Computed values

Task: estimate the PBEsol result for In3AlN4 in Cm (+0.75% biaxial strain in the (001) plane).
Answer: cell volume per atom 14.3 Å³/atom

Task: estimate the rVV10 result for monoclinic Cu3GeO4 in Cm.
Answer: mean distance between the copper site and the 4 closest atoms 2.056 Å